Calculated properties

La2Rh4ZnGe3 [C222], substitutional As impurity at the Ge site (4-fold site), 1 out of 9; DFT-PBEsol; density of states N(E) averaged over approximately E_F ± 0.4 eV 0.580 states/eV per atom
FrRb3Te2 [P-4m2], neutral Rb vacancy (site 1 of 3), 24-atom cell, from the pure elements; DFT (LDA) (remark: doubtful: it includes the strain energy of another functional's geometry); E_f 2.56 eV